DFT results

amorphous multicomponent oxide with In, Ga and Zn cations in a mole ratio of 3:1:2, O atom (bonded to 2 In and 1 Ga at 1.83 to 2.14 Å), defect-free, quenched sample 5
functional: LAK on r²SCAN geometries
remark: such values missed their lab check; a learned potential made the glass
¹⁷O quadrupolar coupling constant C_Q: 4.32 MHz